DFT results

Sc2GeO5 in C2/c, neutral Sc vacancy (site 3 of 3), 48-atom cell by PBEsol+SOC → net spin moment of the cell 2.997 μB, largest spin moment on one atom 0.622 μB, largest orbital moment on one atom, in size 0.005 μB